CuPt-ordered GaAlAs2 (R3m), (11-20) surface, 8.1 Å film by PBE+D3(BJ) → computed E_gap 1.12 eV
Pt2NiCd (C2/m), (010) surface, 5.5 Å film by DFT (PBE) → vacuum work function 4.59 eV
Ta2ScYO8 (P2) by r2SCAN+D3(BJ)-ATM → computed E_gap 4.74 eV
Cs2Pt3S2Se2 (Fmm2) by DFT (r2SCAN) (remark: doubtful) → CBM effective mass 0.98 m_0
ordered Ta0.25Nb0.75N (100) (Imm2), 4.4 Å film by DFT (PBEsol) → D(E) averaged from about 0.2 eV below to about 0.2 eV above E_F 0.831 states/eV per atom
ordered Hf0.5Ti0.5O2 (Pmn2_1) by DFT (PBEsol) → unit-cell edge length a 3.891 Å, cell parameter along the b axis 6.221 Å, c-axis lattice parameter 9.234 Å, ρ 4.314 g cm⁻³, average distance from each atom to its closest neighbor 1.884 Å, minimum distance between any two atoms 1.787 Å [experiment: Hf0.5Ti0.5O2 (Pbcn): density 7.21 g/cm³]
NaHFCl (11-20) (R3m), 10.2 Å film by PET-MAD-S 1.6+D3(BJ) (machine-learned potential) → γ_surf 0.19 J m-2
InTe (R3m), sheet, 1 layer by DFT (PBE) → CBM depth below vacuum 3.86 eV
GeS, Te_S in a sheet, 1 in 16 by DFT (PBEsol) → unit-cell edge length a 3.769 Å, cell parameter along the b axis 4.029 Å, separation of the outermost nuclei along the surface normal 2.887 Å, ⟨d_NN⟩ (dopant site, 3-fold coordination) 2.773 Å, relative variation of the area per atom 1.628 %
SiGe (R3m), neutral Ge vacancy (next to 4 Si), 32-atom cell by DFT (PBE) → mean outward displacement of first-shell atoms from the defect site -0.142 Å, largest displacement magnitude among host-lattice atoms 0.263 Å
Si8GeC5Sn2 (P3m1) by DFT (PBE) → average volume per atom 15.4 A^3/atom
ordered GaTe0.5Se0.25S0.25 (P3m1), Si_Ga (site 1 of 4), 1 in 16 by PET-OMAD-S (machine-learned potential) (remark: doubtful: it includes the strain energy of another functional's geometry) → substitution energy E_sub 1.09 eV